Task: estimate the diffusion Monte Carlo on cohesion (with LDA's fixed nodes, against r²SCAN+rVV10) result for trigonal CaMg2Sb2 (P-3m1).
Answer: DMC correction to E_coh -0.29 eV atom⁻¹

Task: estimate the diffusion Monte Carlo on cohesion (with LDA's fixed nodes, against r²SCAN) result for CdI2-type zirconium diselenide.
Answer: DMC correction to E_coh 0.12 eV atom⁻¹

Task: estimate the diffusion Monte Carlo on cohesion (with LDA's fixed nodes, against r²SCAN) result for trigonal KSeO3 (P321).
Answer: DMC correction to E_coh -0.13 eV atom⁻¹

Q: What does diffusion Monte Carlo on cohesion (with LDA's fixed nodes, against r²SCAN) give for low-cristobalite aluminum phosphate (C222_1)?
A: The DMC correction to E_coh is 0.01 eV atom⁻¹.